First-principles data

With WC, we obtain for In₂AlN₃ (P-3m1, no. 164) (at 8 gigapascals) a volume of 10.8 Å³/atom.